Relaxed structures from a DFT study of Os on Pt's site in free-standing monolayer 1T-PtS2

They can include metastable forms and reference structures, such as a clean host or a free molecule. Learned potentials proposed many of the starting structures, and made any amorphous part.

A slab (OsPt24S50, charge +1, net moment 3 μB), relaxed in rev-vdW-DF2:
75
Lattice="17.756 0 0 -8.878 15.3771 0 0 0 18" pbc="T T F"
S 1.759 1.015 7.743
S 5.32 1.019 7.749
S 15.995 1.016 7.74
S 3.544 4.098 7.749
S 7.101 4.099 7.745
S 10.655 4.099 7.745
S 14.212 4.098 7.749
S 8.878 7.178 7.744
S 7.101 10.26 7.749
S 10.656 10.259 7.749
S 8.878 13.342 7.735
S 8.878 1.014 7.758
S 12.436 1.019 7.75
S 0 4.103 7.759
S -1.768 7.176 7.766
S 1.768 7.176 7.765
S 5.318 7.182 7.758
S 12.439 7.181 7.759
S -3.548 10.258 7.766
S 0 10.251 7.773
S 3.548 10.258 7.766
S -5.325 13.326 7.759
S -1.78 13.32 7.766
S 1.78 13.32 7.766
S 5.324 13.326 7.759
Pt 3.551 0 9.001
Pt 7.093 0 9.002
Pt 10.663 0 9.002
Pt 14.205 0 9.002
Pt -1.776 3.075 9
Pt 1.776 3.075 9
Pt 5.326 3.075 8.986
Pt 8.878 3.074 8.99
Pt 12.43 3.075 8.987
Pt -3.547 6.143 9.002
Pt 0 6.149 9.016
Pt 3.547 6.143 9.001
Pt 7.101 6.151 8.99
Pt 10.655 6.151 8.99
Pt -5.331 9.234 9.002
Pt -1.777 9.226 9.013
Pt 1.777 9.226 9.013
Pt 5.332 9.234 9.001
Pt 8.878 9.227 8.986
Pt -7.103 12.302 9
Pt -3.553 12.302 9.017
Pt 0 12.303 9.013
Pt 3.552 12.302 9.017
Pt 7.103 12.302 9.001
Os 8.875 15.371 8.999
S 3.553 2.051 10.243
S 7.098 2.056 10.238
S 10.657 2.057 10.238
S 14.203 2.051 10.243
S 5.33 5.119 10.237
S 8.878 5.126 10.23
S 12.426 5.119 10.238
S -3.561 8.196 10.246
S 3.561 8.196 10.245
S 7.11 8.201 10.237
S 10.646 8.202 10.237
S 8.878 11.275 10.243
S 0 14.363 10.245
S 0 2.03 10.257
S -1.777 5.117 10.253
S 1.777 5.117 10.253
S 0 8.199 10.258
S -5.336 11.28 10.253
S -1.777 11.277 10.259
S 1.777 11.277 10.259
S 5.336 11.279 10.253
S -7.118 14.36 10.261
S -3.558 14.357 10.254
S 3.558 14.358 10.254
S 7.116 14.36 10.265

A slab (OsPt24S50, net moment 2 μB), relaxed in rev-vdW-DF2:
75
Lattice="17.756 0 0 -8.878 15.3771 0 0 0 18" pbc="T T F"
S 15.977 1.01 7.74
S 8.863 13.332 7.747
S 1.773 1.027 7.781
S 5.333 1.027 7.757
S 8.877 1.024 7.759
S 12.421 1.027 7.751
S 0.004 4.099 7.764
S 3.557 4.107 7.757
S 7.105 4.102 7.757
S 10.655 4.102 7.756
S 14.21 4.096 7.758
S -1.773 7.173 7.761
S 1.773 7.175 7.766
S 5.326 7.176 7.758
S 8.881 7.177 7.755
S 12.435 7.179 7.763
S 7.099 10.243 7.752
S -3.552 10.255 7.76
S -0.002 10.25 7.764
S 3.548 10.251 7.764
S 10.652 10.258 7.758
S -5.327 13.33 7.764
S -1.778 13.326 7.764
S 1.774 13.325 7.763
S 5.321 13.323 7.759
Pt 3.556 0 9.008
Pt 7.102 0 9.006
Pt 10.654 0 9.004
Pt 14.199 0.001 8.999
Os 17.749 -0.001 8.988
Pt -1.771 3.066 9.002
Pt 1.779 3.082 9.009
Pt 5.329 3.077 9
Pt 8.879 3.076 9.001
Pt 12.43 3.074 8.998
Pt -3.546 6.143 9.005
Pt 0.001 6.149 9.012
Pt 3.552 6.152 9.007
Pt 7.104 6.152 9.001
Pt 10.656 6.152 9.002
Pt -5.33 9.234 9.004
Pt -1.777 9.225 9.007
Pt 1.774 9.226 9.009
Pt 5.326 9.226 9.005
Pt 8.878 9.228 8.998
Pt -7.107 12.31 9.003
Pt -3.552 12.303 9.01
Pt -0.001 12.301 9.008
Pt 3.55 12.301 9.011
Pt 7.099 12.296 9.001
S 14.206 2.047 10.243
S 7.104 2.052 10.247
S 10.657 2.052 10.245
S -1.774 5.116 10.25
S 5.33 5.127 10.247
S 8.881 5.127 10.244
S 12.43 5.122 10.248
S -3.555 8.198 10.246
S 7.105 8.203 10.245
S 10.652 8.204 10.247
S -5.333 11.282 10.25
S 8.876 11.278 10.244
S 7.103 14.352 10.233
S 0.014 2.039 10.256
S 3.557 2.054 10.25
S 1.778 5.135 10.26
S -0.003 8.2 10.254
S 3.551 8.203 10.254
S -1.777 11.275 10.253
S 1.773 11.276 10.253
S 5.322 11.271 10.255
S -3.544 14.35 10.258
S -7.108 14.369 10.256
S 0.001 14.352 10.252
S 3.546 14.352 10.254

A slab (OsPt24S50, charge -1, net moment 1 μB), relaxed in rev-vdW-DF2:
75
Lattice="17.756 0 0 -8.878 15.3771 0 0 0 18" pbc="T T F"
S -1.78 7.174 7.748
S 1.78 7.174 7.748
S -3.555 10.249 7.748
S 3.555 10.249 7.749
S 0 10.252 7.743
S -1.775 13.332 7.748
S 1.776 13.332 7.749
S 1.777 1.026 7.777
S 5.342 1.036 7.751
S 8.878 1.034 7.754
S 12.414 1.036 7.752
S 15.979 1.026 7.777
S 0 4.103 7.755
S 3.568 4.109 7.751
S 7.107 4.103 7.762
S 10.65 4.103 7.762
S 14.188 4.109 7.751
S 5.334 7.172 7.755
S 8.878 7.171 7.763
S 12.422 7.172 7.754
S 7.104 10.232 7.752
S 10.652 10.232 7.752
S -5.325 13.326 7.755
S 5.325 13.326 7.756
S 8.878 13.324 7.778
Os 0 0 8.996
Pt 3.555 0 8.999
Pt 7.105 0 9
Pt 10.651 0 9
Pt 14.2 0 9
Pt -1.778 3.079 8.999
Pt 1.778 3.079 8.999
Pt 5.328 3.076 9.004
Pt 8.878 3.076 9.008
Pt 12.428 3.076 9.004
Pt -3.553 6.153 9
Pt 0 6.153 8.995
Pt 3.553 6.153 9
Pt 7.103 6.151 9.009
Pt 10.653 6.151 9.009
Pt -5.325 9.224 9
Pt -1.775 9.227 8.991
Pt 1.775 9.227 8.991
Pt 5.325 9.224 9.001
Pt 8.878 9.225 9.005
Pt -7.1 12.298 9
Pt -3.55 12.301 8.995
Pt 0 12.301 8.991
Pt 3.55 12.301 8.996
Pt 7.1 12.298 9.001
S 0 2.053 10.222
S 3.553 2.051 10.244
S 14.204 2.051 10.244
S -1.774 5.145 10.248
S 1.774 5.145 10.248
S -3.544 8.205 10.245
S 0 8.206 10.238
S 3.544 8.205 10.246
S -5.309 11.268 10.249
S -1.772 11.274 10.237
S 1.771 11.274 10.238
S 5.309 11.268 10.249
S 8.878 11.275 10.245
S -3.535 14.341 10.248
S 0 14.344 10.245
S 3.535 14.341 10.249
S -7.101 14.351 10.222
S 7.101 14.351 10.223
S 7.102 2.045 10.251
S 10.653 2.045 10.251
S 5.323 5.128 10.251
S 8.878 5.125 10.257
S 12.433 5.128 10.251
S 7.098 8.203 10.252
S 10.658 8.203 10.252

A slab (OsPt24S50, charge -2), relaxed in rev-vdW-DF2:
75
Lattice="17.756 0 0 -8.878 15.3771 0 0 0 18" pbc="T T F"
S -1.785 7.17 7.739
S 1.785 7.17 7.739
S -3.561 10.246 7.738
S 3.561 10.246 7.738
S 0 10.251 7.726
S -1.776 13.338 7.738
S 1.776 13.338 7.738
S 1.774 1.025 7.789
S 5.352 1.046 7.754
S 8.878 1.044 7.756
S 12.404 1.046 7.754
S 15.983 1.024 7.79
S 0 4.099 7.753
S 3.581 4.112 7.755
S 7.112 4.106 7.774
S 10.644 4.106 7.774
S 14.175 4.112 7.754
S 5.342 7.167 7.757
S 8.878 7.165 7.774
S 12.413 7.167 7.757
S 7.107 10.22 7.753
S 10.648 10.22 7.753
S -5.328 13.328 7.751
S 5.328 13.328 7.751
S 8.878 13.331 7.79
Os 0.001 0.001 9.005
Pt 3.56 0 9.001
Pt 7.109 0 9
Pt 10.648 0 9
Pt 14.198 0 9.001
Pt -1.779 3.082 9.002
Pt 1.78 3.082 9.002
Pt 5.326 3.075 9.016
Pt 8.878 3.076 9.022
Pt 12.43 3.075 9.016
Pt -3.554 6.156 9.001
Pt 0 6.15 8.986
Pt 3.554 6.156 9.001
Pt 7.103 6.151 9.022
Pt 10.653 6.151 9.022
Pt -5.324 9.221 9
Pt -1.775 9.226 8.978
Pt 1.775 9.227 8.978
Pt 5.324 9.221 9
Pt 8.878 9.228 9.015
Pt -7.098 12.296 9.001
Pt -3.552 12.302 8.985
Pt 0 12.301 8.978
Pt 3.552 12.302 8.985
Pt 7.099 12.296 9.001
S 0 2.051 10.215
S -1.771 5.159 10.249
S 1.771 5.159 10.249
S -3.536 8.21 10.243
S 0 8.213 10.227
S 3.535 8.211 10.243
S -5.296 11.264 10.247
S -1.766 11.271 10.226
S 1.766 11.271 10.226
S 5.296 11.264 10.247
S 8.878 11.278 10.25
S -3.524 14.331 10.247
S 0 14.334 10.243
S 3.525 14.331 10.247
S -7.1 14.352 10.216
S 7.102 14.352 10.216
S 3.551 2.05 10.251
S 7.103 2.039 10.262
S 10.654 2.039 10.261
S 14.206 2.049 10.251
S 5.317 5.131 10.262
S 8.878 5.126 10.274
S 12.439 5.131 10.262
S 7.093 8.207 10.261
S 10.663 8.207 10.261
